Simulation summary

zinc-blende GeSi (F$\bar{4}$3m), $\mathrm{Cr_{Ge}}$, ordered model, charge -1, 3 unpaired electrons
functional: DFT-PBEsol
remark: rough, as its electronic state depends on the k-points
smallest eigenvalue of the on-site force-constant matrix of Cr: 10.4 eV/Å²
on-site IFC of Cr (intermediate axis): 10.4 eV/Å²
Cr self-force constant along the stiffest principal axis: 12.9 eV/Å²